thermal ALD of Ni on Ni(111) with an Ni(dmap)2 half-cycle followed by a NH$_{3}$ half-cycle (doses: 10 Pa for 2 s then 100 Pa for 10 s, with 5 s purges, dmap: 1-dimethylamino-2-propoxide) was studied in a mean-field microkinetic model on RPBE//rev-vdW-DF2 (worse than guessing on published processes) (remark: this model missed its lab check; the model has no sink for the precursor's carbon, so any that stays limits growth; saturation is unsure, as dense layers rebuild the surface; no growth of Ni; that may be false, as this functional puts deposition too far uphill), where its net Ni growth per cycle (100 °C) equals 0.00 atoms/nm², its net Ni growth per cycle (200 °C) equals 0.00 atoms/nm², its net Ni growth per cycle (300 °C) equals 0.00 atoms/nm² and its net Ni growth per cycle (400 °C) equals 0.00 atoms/nm².